Calculated properties

- ordered Ga0.5Al0.5N (space group R3m), (11-20) facet, d_slab = 9.5 Å: DFT-PBE calculated energy band gap 1.9 eV
- rock salt titanium(III) nitride, (110) facet, d_slab = 10.5 Å: DFT (LDA) (remark: doubtful: it includes the strain energy of another functional's geometry) surface energy 3.2 J/m2
- ordered Al0.5Ga0.5As (space group Cm), (010) facet, d_slab = 6.0 Å: AM05 ionization potential 5.2 eV
- In5GaSb6 (space group Pm): PET-OMat-S (machine-learned potential) E_f -0.1 eV atom⁻¹
- GeSe6Sn2 (space group P-31m), nanosheet, layer count 2: r2SCAN+rVV10 cleavage energy 0.3 J/m2
- BaPt2Sb6Sr (space group Amm2): MACE-MPA-0 (machine-learned potential) frequency of the highest optical mode at Γ in the computed cell 139.6 1/cm, ΔH_mix relative to BaPtSb3 (I4mm) and SrPtSb3 (I4mm) 2.726 meV per atom
- rutile-type chromium(IV) oxide, (100) facet, d_slab = 8.8 Å: DFT-PBE work function Φ 5.9 eV
- hcp rhenium, Mo_Re, 1 of 36 replaced: DFT-PBEsol D(E) averaged from about 0.4 eV below to about 0.4 eV above EF 0.845 states/eV per atom
- Fe2SSe (space group P21/m): rVV10 (remark: doubtful) average interlayer spacing 5.304 Å
- hcp aluminium (space group P6_3/mmc), (10-10) facet, d_slab = 14.8 Å: MACE-MPA-0 (machine-learned potential) surface energy 0.8 J/m2; vs expt.: Al (fcc, Fm-3m): mean surface energy 1.169 J/m² (polycrystal, ultrasonic measurement)
- bulk Janus 3R-MoSSe, nanosheet, layer count 3: PBE+D2 (remark: doubtful) electron affinity χ 5.4 eV
- yttrium tritelluride (space group Cmcm): PBE+D3(BJ) unit cell dimension a 4.290 Å, b lattice parameter 25.19 Å, c-axis lattice parameter 4.261 Å, density 6.805 g/cm3, average nearest-neighbor distance ⟨dNN⟩ 3.091 Å, average interlayer spacing 12.59 Å